First-principles data

- ScIn<sub>2</sub>N<sub>3</sub> [Immm]: DFT (r2SCAN) m<sub>h</sub>* (harmonic average over directions) 0.453 m₀
- GaAlBP<sub>3</sub> [P3m1]: rSCAN m<sub>h</sub>* (harmonic average over directions) 0.276 m₀
- Ba<sub>2</sub>Zn<sub>2</sub>O<sub>2</sub>SeTe [P3m1]: DFT-PBEsol m<sub>h</sub>* (harmonic average over directions) 0.322 m₀, Hill-averaged shear modulus G<sub>H</sub> 23.92 GPa, Hill-averaged Young's modulus 62.16 GPa, elastic tensor component C<sub>11</sub> 92.78 GPa, elastic tensor component C<sub>12</sub> 47.79 GPa
- AgZn<sub>2</sub>AlS<sub>4</sub> [I-42m]: r2SCAN+D4 m<sub>h</sub>* (harmonic average over directions) 0.702 m₀
- ordered Ga<sub>0.5</sub>Al<sub>0.5</sub>Sb [Pmm2]: DFT-PBEsol m<sub>h</sub>* (harmonic average over directions) 0.097 m₀, Hill-averaged shear modulus G<sub>H</sub> 30.23 GPa, Hill-averaged Young's modulus 76.17 GPa, VRH Poisson's ratio 0.260, theoretical Vickers hardness (H<sub>v</sub>, empirical model) 4.564 GPa; vs observed: Ga0.5Al0.5Sb (alloy, F-43m): Knoop hardness 335 kgf/mm² (polycrystal)
- TiSiO4 [I-4]: DFT-PBEsol (remark: doubtful) m<sub>h</sub>* (harmonic average over directions) 1.633 m₀
- Cd<sub>2</sub>Sn<sub>3</sub>O<sub>8</sub> [C2/m]: r2SCAN+D3(BJ) (remark: doubtful) m<sub>h</sub>* (harmonic average over directions) 2.841 m₀
- Cs<sub>2</sub>Pb<sub>2</sub>O<sub>3</sub> [R-3m]: DFT (LDA) m<sub>h</sub>* (harmonic average over directions) 0.244 m₀, Hill-averaged shear modulus G<sub>H</sub> 16.37 GPa, Hill-averaged Young's modulus 40.95 GPa, elastic tensor component C<sub>11</sub> 69.07 GPa, elastic tensor component C<sub>12</sub> 20.25 GPa
- ordered Mg<sub>0.4</sub>Zn<sub>0.6</sub>O [I-4m2]: DFT-PBEsol m<sub>h</sub>* (harmonic average over directions) 0.908 m₀, Hill-averaged shear modulus G<sub>H</sub> 41.58 GPa, Hill-averaged Young's modulus 113.2 GPa, elastic tensor component C<sub>11</sub> 214.5 GPa, elastic tensor component C<sub>12</sub> 72.53 GPa
- ordered Ca<sub>2</sub>AsCl<sub>0.5</sub>Br<sub>0.5</sub> [P2/m]: DFT-PBEsol m<sub>h</sub>* (harmonic average over directions) 0.558 m₀, Hill-averaged shear modulus G<sub>H</sub> 20.78 GPa, Hill-averaged Young's modulus 52.07 GPa, VRH Poisson's ratio 0.253, v<sub>L</sub> (polycrystal) 4.348 km s⁻¹
- ordered BeZn<sub>0.5</sub>Cd<sub>0.5</sub>S<sub>2</sub> [Pc]: DFT-PBEsol m<sub>h</sub>* (harmonic average over directions) 0.550 m₀, Hill-averaged shear modulus G<sub>H</sub> 39.50 GPa, Hill-averaged Young's modulus 102.0 GPa, VRH Poisson's ratio 0.292, v<sub>L</sub> (polycrystal) 5.922 km s⁻¹
- Au<sub>3</sub>NbSe<sub>3</sub>Te [R3m]: DFT (r2SCAN) m<sub>h</sub>* (harmonic average over directions) 0.396 m₀
- Na3VS2Se2 [Fmm2]: r2SCAN+rVV10 m<sub>h</sub>* (harmonic average over directions) 0.613 m₀
- CdGeTeO<sub>6</sub> [P312]: AK13 m<sub>h</sub>* (harmonic average over directions) 1.295 m₀
- Ba2Bi2O2Se3 [C2/m]: optB88-vdW (remark: doubtful) m<sub>h</sub>* (harmonic average over directions) 0.436 m₀
- K<sub>2</sub>CaCdSb<sub>2</sub> [P-4m2]: DFT (r2SCAN) (remark: doubtful) m<sub>h</sub>* (harmonic average over directions) 0.393 m₀
- As4Se4I3Br [Cm]: HSE06+D3(BJ) m<sub>h</sub>* (harmonic average over directions) 0.801 m₀, Hill-averaged shear modulus G<sub>H</sub> 10.66 GPa, Hill-averaged Young's modulus 27.84 GPa, maximum zone-centre phonon frequency ω<sub>max</sub> of the modelled cell 265.1 1/cm, energy of mixing ΔE<sub>mix</sub> (reference states: AsSeBr and AsSeI, both in space group P21/m) 1.725 meV/atom, VRH Poisson's ratio 0.306
- K<sub>2</sub>CdSiS<sub>4</sub> [C2]: hybrid DFT (HSE06) (remark: doubtful) m<sub>h</sub>* (harmonic average over directions) 2.827 m₀
- ordered Sr<sub>0.5</sub>Ca<sub>0.5</sub>SnS<sub>2</sub> [P2/m]: hybrid DFT (HSE06) m<sub>h</sub>* (harmonic average over directions) 0.338 m₀
- Lu2AlGaW2O12 [P-3]: r2SCAN+D3(BJ)-ATM (remark: doubtful) m<sub>h</sub>* (harmonic average over directions) 2.225 m₀
- LaYTl<sub>2</sub>S<sub>4</sub> [P2/m]: DFT (r2SCAN) m<sub>h</sub>* (harmonic average over directions) 0.396 m₀
- Sc<sub>2</sub>GeS<sub>4</sub> [C2/m]: DFT-PBEsol m<sub>h</sub>* (harmonic average over directions) 0.675 m₀, Hill-averaged shear modulus G<sub>H</sub> 32.88 GPa, Hill-averaged Young's modulus 83.34 GPa, VRH Poisson's ratio 0.267, v<sub>L</sub> (polycrystal) 5.600 km s⁻¹
- MgBeGe<sub>2</sub>P<sub>4</sub> [I-4]: DFT (LDA) m<sub>h</sub>* (harmonic average over directions) 0.284 m₀
- ZrHf<sub>2</sub>S<sub>2</sub>Se<sub>4</sub> [P3m1]: mTASK m<sub>h</sub>* (harmonic average over directions) 0.330 m₀